formula & case & functional & remark & result \\
\hline
In-Ga-O in the amorphous phase (In:Ga at. ratio 1:2) & O atom (neighbours In at 2.08 Å (which has 5 O), In at 2.09 Å (5 O), In at 2.15 Å (5 O)), undefected host, quenched structure no. 3 & LAK ΔSCF on r2SCAN geometries & not checked against measurements; a learned potential made the glass & core-electron binding energy shift ΔCEBE of O 1s from the O mean in the defect-free film -0.67 eV \\
Mo(110)/monoclinic HfO$_{2}$(010)/Mo(110) with an excess of 5.6 O atoms nm⁻² & O atom (bonded to 1 Hf at 2.10 Å and 3 Mo at 2.11 to 2.29 Å; 2.2 Å from the defect's centre; 1.5 Å into the monoclinic HfO2(010) from the electrode's outer plane) at an O vacancy (1.7 Å into the monoclinic HfO2(010) from the electrode's outer plane) in a stack & PBEsol ΔSCF on r2SCAN geometries & atoms' shifts narrowly missed their lab check; one small model of the interface; the shift's zero is unsure by a few tenths of an eV & ΔBE(O 1s) vs. the defect-free m-HfO$_{2}$(010) mean at 3–5.5 Å from the metal -0.13 eV; O 1s ΔBE, initial-state part (ref. mean line 3–5.5 Å from the metal in defect-free m-HfO$_{2}$(010)) 0.77 eV; total minus initial-state O 1s binding-energy shift, both referenced to the average 3–5.5 Å from the metal in monoclinic HfO$_{2}$(010) without the defect -0.90 eV \\
In-Ga-O in the amorphous phase (In:Ga at. ratio 1:5) & O atom (neighbours Ga at 1.78 Å (which has 4 O), Ga at 1.86 Å (5 O); 2.41 Å from the defect) at an O vacancy (charge +2; the missing O was bonded to 3 Ga; nearest metals Ga at 1.9 Å, Ga at 2.2 Å, Ga at 2.8 Å, Ga at 3.0 Å and Ga at 3.3 Å) & r2SCAN ΔSCF & not checked against measurements; a learned potential made the glass; includes a lasting rearrangement of the glass; without the cell's charged background, about 0.2 eV higher per unit of positive charge & core-electron binding energy shift ΔCEBE of O 1s from the O mean in the defect-free film -1.08 eV \\
SiO2 on the polar faces of 4H-SiC & O atom (bonded to 2 Si at 1.62 to 1.65 Å with an angle of 122°; 2.3 Å from the defect's centre; 3.0 Å into the amorphous SiO2 from the interface at the Si face (0001) of 4H-SiC) at a Si dangling bond (backed by three O) with added Cl (charge 0; 5.0 Å into the amorphous SiO2 from the interface at the Si face (0001) of 4H-SiC) in a stack & PBEsol ΔSCF on HSE06 geometries & atoms' shifts narrowly missed their lab check; one small model of the interface & change in the same atom's O 1s binding energy on introducing the defect 0.21 eV; contribution of initial-state effects to the oxygen 1s XPS shift compared with the same atom without the defect 0.23 eV; screening part of the defect-induced O 1s core-level shift (same atom, with vs. without the defect) -0.02 eV \\